DFT results

When the binding of Cl⁻ to [CoCl(H₂O)₅]²⁺ in aqueous solution to form [CoCl₂(H₂O)₄]⁺ and H₂O is calculated with PBE0-D3(BJ)/SMD//B3LYP-D4 with 12 explicit outer waters (remark: the same calculation in ωB97M-V/SMD missed its lab check; the method's mean absolute error on like measurements is 2.2 log units), the log10 of the binding constant at 25 °C is -0.4. We ran r2SCAN-D4/SMD//B3LYP-D4 with 12 explicit outer waters on the reaction [Pd(H₂O)₄]²⁺ + SO₄²⁻ ⇌ [Pd(SO₄)(H₂O)₃] + H₂O in aqueous solution (ligand, in any protonation state: sulfate) (remark: the same calculation in ωB97M-V/SMD missed its lab check; the method's mean absolute error on like measurements is 1.9 log units; a structure keeps a stray imaginary mode) and found that its log10 of the binding constant at 25 °C is 8.9. When the displacement of 2 H₂O from [Mg(H₂O)₆]²⁺(aq) by C₃H₂O₄²⁻(aq) to form [Mg(C₃H₂O₄)(H₂O)₄](aq) (ligand, in any protonation state: malonate) is calculated with ωB97M-V/SMD//B3LYP-D4 with no outer waters (remark: this method missed its lab check; the method's mean absolute error on like measurements is 8.1 log units), the log10 of the binding constant at 25 °C is 11.5 and the standard Gibbs energy of reaction at 25 °C is -65.5 kJ/mol. We ran ωB97M-V/C-PCM//B3LYP-D4 with no outer waters on the aqueous equilibrium [Fe(CN)5(H2O)]³⁻ + CN⁻ ⇌ [Fe(CN)6]⁴⁻ + H2O (ligand, in any protonation state: cyanide) (remark: the same calculation in ωB97M-V/SMD missed its lab check; a species may have a lower form) and found that its log10 of the binding constant at 25 °C is 6.4. When the reaction of [Cu(C₂H₇NO)(H₂O)]⁺ with C₂H₇NO in water to give [Cu(C₂H₇NO)₂]⁺ and H₂O (ligand, in any protonation state: ethanolamine) is calculated with ωB97M-V/SMD//B3LYP-D4 with 12 explicit outer waters (remark: this method missed its lab check; the method's mean absolute error on like measurements is 1.8 log units), the log10 of the binding constant at 25 °C is 6.0 and the standard Gibbs energy of reaction at 25 °C is -34.1 kJ/mol. We ran LC-ωPBE-D3(BJ)/SMD//B3LYP-D4 with no outer waters on the aqueous equilibrium [Co(H2O)6]²⁺ + NCS⁻ ⇌ [Co(NCS)(H2O)5]⁺ + H2O (ligand, in any protonation state: thiocyanate) (remark: the same calculation in ωB97M-V/SMD missed its lab check; the method's mean absolute error on like measurements is 8.8 log units) and found that its log10 of the binding constant at 25 °C is 6.4. We ran r2SCAN-D4/SMD//B3LYP-D4 with 12 explicit outer waters on complex formation in water (C₅H₈NO₂⁻ + [Ru(H₂O)₆]³⁺ ⇌ [Ru(C₅H₈NO₂)(H₂O)₄]²⁺ + 2 H₂O) (ligand, in any protonation state: L-prolinate) (remark: the same calculation in ωB97M-V/SMD missed its lab check; the method's mean absolute error on like measurements is 1.9 log units) and found that its log10 of the binding constant at 25 °C is 15.7. When the reaction [Ir(H₂O)₆]³⁺ + NH₂OH ⇌ [Ir(NH₂OH)(H₂O)₅]³⁺ + H₂O in aqueous solution (ligand, in any protonation state: hydroxylamine) is calculated with ωB97M-V/SMD//B3LYP-D4 with 12 explicit outer waters plus a DLPNO-CCSD(T) correction found without them (remark: the same calculation in ωB97M-V/SMD missed its lab check; the method's mean absolute error on like measurements is 2.3 log units), the log10 of the binding constant at 25 °C is 12.3. When the aqueous equilibrium [Cu(C3H4N2)(OH)] + C3H3N2⁻ ⇌ [Cu(C3H3N2)2]⁻ + H2O (ligand, in any protonation state: pyrazole) is calculated with ωB97M-V/SMD//B3LYP-D4 with 12 explicit outer waters (remark: this method missed its lab check; the method's mean absolute error on like measurements is 1.8 log units), the log10 of the binding constant at 25 °C is 5.5 and the standard Gibbs energy of reaction at 25 °C is -31.4 kJ/mol. When the conversion of aqueous [Hg(H₂O)₆]²⁺ to [Hg(CH₃N₅)(OH)(H₂O)₂]⁺ with uptake of one CH₂N₅⁻ and loss of 3 H₂O (ligand, in any protonation state: 5-aminotetrazolate) is calculated with ωB97M-V/SMD//B3LYP-D4 with no outer waters (remark: this method missed its lab check; the method's mean absolute error on like measurements is 8.1 log units), the log10 of the binding constant at 25 °C is 14.5 and the standard Gibbs energy of reaction at 25 °C is -83.0 kJ/mol. When the aqueous equilibrium [Cu(H2O)4]⁺ + C7H5O2⁻ ⇌ [Cu(C7H5O2)(H2O)] + 3 H2O (ligand, in any protonation state: benzoate) is calculated with r2SCAN-D4/SMD//B3LYP-D4 with 12 explicit outer waters (remark: the same calculation in ωB97M-V/SMD missed its lab check; the method's mean absolute error on like measurements is 1.9 log units), the log10 of the binding constant at 25 °C is 2.6. When the reaction [Sc(H₂O)₇]³⁺ + C₃H₂O₄²⁻ ⇌ [Sc(C₃H₂O₄)(H₂O)₄]⁺ + 3 H₂O in aqueous solution (ligand, in any protonation state: malonate) is calculated with r2SCAN-D4/SMD//B3LYP-D4 with 12 explicit outer waters (remark: the same calculation in ωB97M-V/SMD missed its lab check; the method's mean absolute error on like measurements is 1.9 log units), the log10 of the binding constant at 25 °C is 13.3.